Calculated properties

low-cristobalite SiO2(101) carrying 4.9 single (Q³) SiOH groups per 100 Å², reaction O-Zr(C5H5)(NMe2)2* + H2O2 → O-Zr(C5H5)(NMe2)(OOH)* + HNMe2 (co-reactant's ligand exchange; following O-H* + ZrCp(NMe2)3 → O-Zr(C5H5)(NMe2)2* + HNMe2; the grafted Zr is bonded to one O of the surface), slab area 1.63 nm² per cell / r2SCAN+rVV10 (remark: this method missed its lab check on barriers; a barrierless path may exist; a lower path may exist) / forward barrier from the adsorbed state: 0.01 eV / transition-state energy relative to the separated reactants: -0.53 eV / reverse activation barrier Ea,r with respect to the adsorbed products: 0.89 eV / overall Ea (max. rise from any state to a later state, incl. desorption): 0.71 eV
otherwise H-saturated Ge(110), reaction PCl3(g) → PCl2* + Cl* (dissociative adsorption) at two bonded surface atoms (bare Ge and bare Ge), periodic surface cell, 1.36 nm² / rev-vdW-DF2//r2SCAN+rVV10 (remark: r2SCAN+rVV10 missed its lab check on barriers; a lower path may exist) / Ea (relative to the adsorbed state): 0.35 eV / transition-state energy relative to the separated reactants: -0.06 eV / ΔE‡_rev: 1.81 eV / maximum uphill energy along the reaction pathway, from any state to any later one: 0.35 eV